Simulation summary

DFT-r2SCAN run on La₆MgIn [Fm3̄m], species: O2 finished: energy release (−ΔE) on reactive uptake of O₂ = 12.82 eV per molecule, relative mass taken up as O₂ in the first step = 1.6 %
r2SCAN+rVV10 run on BeAl₂Se₄ [Pmn2₁] finished: magnetization M = 0.00 Bohr magnetons per atom
DFT-HSE06 run on K₃Na₂AlGe₂S₈ [P1] finished: calculated lowest direct bandgap = 3.73 eV
Boltzmann equation in PET-MAD, on a structure that the potential relaxed and DFT didn't run on YZrCoNiSb₂ [R3m], temperature: 300 finished: directionally averaged lattice contribution to the thermal conductivity at 300 K (MLFF + BTE) = 9.11 W/(m K), largest principal value of the lattice thermal conductivity tensor at 300 K (machine learning interatomic potential, phonon BTE) = 9.79 W/(m K), κL along the lowest-κ direction at 300 K (MLIP, BTE) = 7.76 W/(m K), κL,max/κL,min at 300 K (MLIP, BTE) = 1.26, Tr(κL)/3 of the isotope-pure crystal at 300 K from the phonon Boltzmann equation with an ML interatomic potential = 9.27 W/(m K), MLIP-predicted mean relative line width of the phonon modes at 300 K from the Peierls-Boltzmann equation = 0.66 %